Calculated properties

gamma-MoC by r2SCAN -> interband ε2 (0.5 eV) 2.9, interband ε2 (0.75 eV) 5.6, interband ε2 (1 eV) 8.7, interband ε2 (1.25 eV) 11, interband ε2 (1.5 eV) 12, interband ε2 (2 eV) 16
rhombohedral Sc6Mg7 (R-3m) by r2SCAN -> interband ε2 (0.5 eV) 92, interband ε2 (0.75 eV) 46, interband ε2 (1 eV) 20, interband ε2 (1.25 eV) 14, interband ε2 (1.5 eV) 13, interband ε2 (2 eV) 11
rhombohedral YSc4Al2 (R-3m) by r2SCAN -> interband ε2 (0.5 eV) 60, interband ε2 (0.75 eV) 38, interband ε2 (1 eV) 33, interband ε2 (1.25 eV) 27, interband ε2 (1.5 eV) 21, interband ε2 (2 eV) 21
Sr2MgPt3Zn4 (P-4m2) by r2SCAN -> interband ε2 (0.5 eV) 102, interband ε2 (0.75 eV) 58, interband ε2 (1 eV) 36, interband ε2 (1.25 eV) 25, interband ε2 (1.5 eV) 22, interband ε2 (2 eV) 16
tetragonal SrIrN (P42/mmc) by r2SCAN -> interband ε2 (0.5 eV) 18, interband ε2 (0.75 eV) 12, interband ε2 (1 eV) 14, interband ε2 (1.25 eV) 11, interband ε2 (1.5 eV) 8.6, interband ε2 (2 eV) 3.7
La2RhAl3 (P63/mmc) by r2SCAN -> interband ε2 (3 eV) 15, interband ε2 (5 eV) 7.2
orthorhombic SrRhPdAl5 (Imm2) by r2SCAN -> interband ε2 (3 eV) 9.5, interband ε2 (5 eV) 6.7
tetragonal CaNi4GeP2 (P4/mmm) by r2SCAN -> interband ε2 (3 eV) 9.4, interband ε2 (5 eV) 7.2
Ba4SrNb3O12 (Im-3m) by r2SCAN -> interband ε2 (3 eV) 0.02, interband ε2 (5 eV) 4.1
MnPdPt2 (I4/mmm) by r2SCAN -> interband ε2 (0.5 eV) 110, interband ε2 (0.75 eV) 76, interband ε2 (1 eV) 41, interband ε2 (1.25 eV) 35, interband ε2 (1.5 eV) 29, interband ε2 (2 eV) 31
orthorhombic PrRuSn (Pnma) by r2SCAN -> interband ε2 (3 eV) 14, interband ε2 (5 eV) 9.3
monoclinic Nb2PdSe4S2 (C2/m) by r2SCAN+rVV10 -> interband ε2 (3 eV) 12, interband ε2 (5 eV) 11
Sc8Ge3Te4S (R-3m) by r2SCAN -> interband ε2 (3 eV) 10, interband ε2 (5 eV) 7.6
monoclinic La2Pt2Zn3 (C2/m) by r2SCAN -> interband ε2 (0.5 eV) 48, interband ε2 (0.75 eV) 40, interband ε2 (1 eV) 37, interband ε2 (1.25 eV) 31, interband ε2 (1.5 eV) 23, interband ε2 (2 eV) 18
tetragonal Au14InSn (P4/mmm) by r2SCAN -> interband ε2 (3 eV) 8.1, interband ε2 (5 eV) 5.1
monoclinic La4RuSeS2 (P2/m) by r2SCAN+rVV10 -> interband ε2 (3 eV) 9.4, interband ε2 (5 eV) 8.4
La2PdAgZn4 (Amm2) by r2SCAN -> interband ε2 (3 eV) 11, interband ε2 (5 eV) 5.9
chi-phase Hf5Re24 by r2SCAN -> interband ε2 (3 eV) 27, interband ε2 (5 eV) 16
YMnNiC2 (I-4m2) by r2SCAN -> interband ε2 (3 eV) 8.2, interband ε2 (5 eV) 9.1
Rh5Be6Zn (Immm) by r2SCAN -> interband ε2 (0.5 eV) 65, interband ε2 (0.75 eV) 40, interband ε2 (1 eV) 25, interband ε2 (1.25 eV) 20, interband ε2 (1.5 eV) 17, interband ε2 (2 eV) 18
orthorhombic Ba2Pd (Pnnm) by r2SCAN -> interband ε2 (0.5 eV) 26, interband ε2 (0.75 eV) 29, interband ε2 (1 eV) 25, interband ε2 (1.25 eV) 22, interband ε2 (1.5 eV) 22, interband ε2 (2 eV) 7.2
tetragonal La2Ir4CuSn3 (P-4m2) by r2SCAN -> interband ε2 (0.5 eV) 55, interband ε2 (0.75 eV) 34, interband ε2 (1 eV) 24, interband ε2 (1.25 eV) 31, interband ε2 (1.5 eV) 28, interband ε2 (2 eV) 17
orthorhombic ScPd3Ga (Cmcm) by r2SCAN -> interband ε2 (3 eV) 11, interband ε2 (5 eV) 7.8
triclinic RuIrTe6 (P-1) by r2SCAN+rVV10 -> interband ε2 (0.5 eV) 25, interband ε2 (0.75 eV) 28, interband ε2 (1 eV) 22, interband ε2 (1.25 eV) 21, interband ε2 (1.5 eV) 21, interband ε2 (2 eV) 18